compound, space group, method, mean Bader charge (Zr) [e], mean Bader charge (C) [e], mean Bader charge (O) [e]
Zr₄CO, Pnc2, r2SCAN meta-GGA, 0.95, -2.31, -1.50